formula; symmetry; method; result
Mg2InSn; P4/mmm, no. 123; r²SCAN; "In NQCC (absolute value) 103 MHz; highest In NQR frequency 17.2 MHz; Sn-site Vzz -10.2 ×10²¹ V/m²; electric field gradient asymmetry η at the tin nucleus 0.00"
Ta3V2Ga3; P63/mcm, no. 193; r²SCAN; "V NQCC (absolute value) 3.33 MHz; highest V NQR frequency 0.714 MHz; Ga-site Vzz 6.15 ×10²¹ V/m²; electric field gradient asymmetry η at the gallium nucleus 0.52; Ga NQCC (absolute value) 25.4 MHz; highest Ga NQR frequency 13.3 MHz"
TiPtCuAu; I-4m2; r²SCAN; "Cu NQCC (absolute value) 2.94 MHz; highest Cu NQR frequency 1.47 MHz"
BaMgTe2; Pnma; r2SCAN+rVV10; "Mg NQCC (absolute value) 5.26 MHz; highest Mg NQR frequency 1.44 MHz"
Sc4Ru2Cu; R-3m, no. 166; r²SCAN; "Cu NQCC (absolute value) 3.85 MHz; highest Cu NQR frequency 1.93 MHz"
C8H6ClNO3; P43, no. 78; r2SCAN+rVV10; "Cl NQCC (absolute value) 77.6 MHz; highest Cl NQR frequency 38.8 MHz"
Na2Cr2VTe6; C2/m, no. 12; r2SCAN+rVV10; "Cr NQCC (absolute value) 2.59 MHz; highest Cr NQR frequency 1.32 MHz; V-site Vzz -6.70 ×10²¹ V/m²; electric field gradient asymmetry η at the vanadium nucleus 0.37; V NQCC (absolute value) 8.42 MHz; highest V NQR frequency 1.78 MHz"
BaMn(BO3)2; R-3, no. 148; r2SCAN+U; "Mn NQCC (absolute value) 2.35 MHz; highest Mn NQR frequency 0.704 MHz; B-site Vzz 2.76 ×10²¹ V/m²; electric field gradient asymmetry η at the boron nucleus 0.00; B NQCC (absolute value) 2.71 MHz; highest B NQR frequency 1.35 MHz"
BaAgIn2Ga; I4mm, no. 107; r²SCAN; "Ga NQCC (absolute value) 4.55 MHz; highest Ga NQR frequency 2.27 MHz"
NaBaTiNbO6; F-43m, no. 216; r²SCAN; "O NQCC (absolute value) 1.18 MHz; highest O NQR frequency 0.344 MHz"
La2Cu4AsP3; P-4m2, no. 115; r²SCAN; "As NQCC (absolute value) 108 MHz; highest As NQR frequency 54.0 MHz"
VPdPt2; I4/mmm, no. 139; r²SCAN; "Pd NQCC (absolute value) 124 MHz; highest Pd NQR frequency 37.3 MHz"